First-principles data

A neutral vacancy on the N sublattice (VN) in Al2C2NTi5 [R-3m, rhombohedral] (supercell of 40 atoms) was studied in DFT (PBEsol), where its mean density of states in a window of roughly ±0.4 eV centred on EF equals 0.462 states/eV per atom.

A (010) film of Pb3Sn2Se5 (about 9 Å thick ({100} on the underlying cubic axes), with Mg for the outermost Sn) was studied in DFT (PBEsol), where its mean NN distance equals 2.870 Å, its geometric thickness (center to center of the outermost atoms) equals 6.027 Å and its nearest-neighbour separation between a substitutional atom and the host film equals 2.679 Å.

The (11-20) face of yttrium fluoroselenide [P6_3/mmc, hexagonal] (3.9 Å thick film) was studied in PET-MAD-S 1.6 (machine-learned potential), where its surface energy equals 0.4 J/m².

A substitutional Pb impurity at the Ag site (PbAg) (next to 2 Ag, 6 Ca and 1 Sr) in Ag4Ca3Sr [Pmm2, orthorhombic] (on 1 of 16 sublattice sites) was studied in AM05, where its mean density of states in a window of roughly ±0.4 eV centred on EF equals 0.548 states/eV per atom.

Within HSE12s, the (11-20) face of Au2Ga2SnSr [P-3m1, trigonal] (9.0 Å thick film) (remark: doubtful: it includes the strain energy of another functional's geometry) is found to have a surface energy of 0.6 J/m².

Ni2O8SrV2 [R-3, rhombohedral] was studied in WC, where its computed widest band gap in the vicinity of the Fermi level equals 1.159 eV and its computed HOMO-LUMO energy gap ΔEHL equals 1.159 eV.

Within hybrid DFT (HSE06), B2 AlDy is found to have a mean density of states in a window of roughly ±0.2 eV centred on EF of 3.089 states/eV per atom, a spin polarization near the Fermi level of -91.78 % and a largest on-site spin moment of 5.008 Bohr magnetons.

Al substituting for Ga in perovskite YGaO3 [Pnma] (1 in 8) was studied in MACE-MPA-0+D3(BJ) (machine-learned potential), where its substitution energy equals -3.0 eV.

Within r²SCAN+D3(BJ), the (010) face of CSi6Sn3 [Imm2, orthorhombic] (5.9 Å thick film) (remark: doubtful) is found to have an electron work function of 4.7 eV.

Within r²SCAN+D3(BJ)+SOC, a substitutional Al impurity at the Hg site (AlHg) (site 1 of 3) in Cd3Hg3S5Se [P1, triclinic] (on 1 of 9 sublattice sites) (remark: doubtful: it includes the strain energy of another functional's geometry) is found to have a substitution energy of -1.8 eV.

Neutral Ga on the Mn site (GaMn) in GaMg2MnN4 [Pmn2_1, orthorhombic] (supercell of 32 atoms) was studied in OFR2, where its net magnetic moment of the simulation cell (spin only) equals 4 Bohr magnetons and its largest on-site spin moment equals 1.560 Bohr magnetons.

Within DFT (r2SCAN), V substituting for Ti in Ti3Cr2Si3 [P63/mcm] (1 in 12) is found to have a mean density of states in a window of roughly ±0.4 eV centred on EF of 0.746 states/eV per atom.